compound & case & theory & remark & result \\
\hline
gaseous Fe(CO)4(PH3) & name: tetracarbonyl(phosphine)iron & ωB97M-V//ωB97X-D3(BJ) & not checked against measurements & anion vertical detachment energy (the anion is in loosely held pieces) 2.74 eV \\
gaseous CrOBr2 & name: dibromooxochromium & B2GP-PLYP-D3(BJ)//ωB97X-D3(BJ) & not checked against measurements & anion vertical detachment energy 4.10 eV \\
gaseous CoMe(CO)3 & name: tricarbonyl(methyl)cobalt & PBE0-D3(BJ)//ωB97X-D3(BJ) & not checked against measurements & anion vertical detachment energy 2.24 eV \\
gaseous CH2=CMeCOOMe & name: methyl methacrylate & ωB97M-V//ωB97X-D3(BJ) & not checked against measurements; the ion is at best metastable & anion vertical detachment energy 0.22 eV \\
gaseous CuCp(C2H4) & name: (cyclopentadienyl)(ethylene)copper & PBE0-D3(BJ)//ωB97X-D3(BJ) & not checked against measurements; the ion is at best metastable & anion vertical detachment energy (the anion is rearranged) 0.75 eV \\
gaseous RhCp(N2) & name: (cyclopentadienyl)(dinitrogen)rhodium & ωB97M-V//ωB97X-D3(BJ) & not checked against measurements & anion vertical detachment energy 1.30 eV \\
gaseous PhCN & name: benzonitrile & PBE0-D3(BJ)//ωB97X-D3(BJ) & not checked against measurements & anion vertical detachment energy 0.33 eV \\
gaseous RuOCl2 & name: dichlorooxoruthenium & ωB97M-V//ωB97X-D3(BJ) & not checked against measurements; spin-contaminated & anion vertical detachment energy 3.33 eV \\
gaseous IrCp(PF3) & name: (cyclopentadienyl)(trifluorophosphine)iridium & B2GP-PLYP-D3(BJ)//ωB97X-D3(BJ) & not checked against measurements & anion vertical detachment energy 2.35 eV \\
gaseous In(NMe3) & name: (trimethylamine)indium & ωB97M-V//ωB97X-D3(BJ) & not checked against measurements; more diffuse functions might bind the anion more; the ion is at best metastable & anion vertical detachment energy -0.03 eV \\
gaseous Ir(Me-amd)(cod) & name: (1,5-cyclooctadiene)(N,N'-dimethylacetamidinato)iridium & PBE0-D3(BJ)//ωB97X-D3(BJ) & not checked against measurements; more diffuse functions might bind the anion more; the ion is at best metastable & anion vertical detachment energy 0.29 eV \\
gaseous MoO2ClBr & name: bromochlorodioxomolybdenum & ωB97M-V//ωB97X-D3(BJ) & not checked against measurements; unsure, as CCSD(T) disagrees & anion vertical detachment energy 3.33 eV \\
gaseous SiEtF3 & name: ethyltrifluorosilane & B2GP-PLYP-D3(BJ)//ωB97X-D3(BJ) & not checked against measurements; the ion is at best metastable & anion vertical detachment energy 1.58 eV \\
gaseous HfCl(OH) & name: chloro(hydroxo)hafnium & CCSD(T)//ωB97X-D3(BJ) & not checked against measurements; spin-contaminated & anion vertical detachment energy 0.91 eV \\
gaseous C3F6 & name: hexafluoropropene & B2GP-PLYP-D3(BJ)//ωB97X-D3(BJ) & not checked against measurements & anion vertical detachment energy 2.00 eV \\
gaseous CoOI2 & name: diiodooxocobalt & CCSD(T)//ωB97X-D3(BJ) & not checked against measurements; not a one-electron transition, so may not be a spectrum's first strong band; probably a little low, as the bonds to iodine come out too short & anion vertical detachment energy 4.69 eV \\